First-principles data

a-InGaZnO4 cooled at a rate of 270 × 10¹² K/s, O atom (bonded to 1 Ga and 3 Zn; 3.88 Å from the defect) at an O vacancy holding one H (charge +1; as H on metal; the missing O was bonded to 1 In, 1 Ga and 2 Zn; nearest metals Ga at 1.9 Å, Zn at 2.0 Å, In at 2.1 Å, Zn at 2.6 Å and Ga at 3.5 Å) | HSE06 on r²SCAN geometries (remark: such values missed their lab check; a learned potential made the glass; the sign means little, as η is near 1) | quadrupole coupling C_Q of ¹⁷O: 2.82 MHz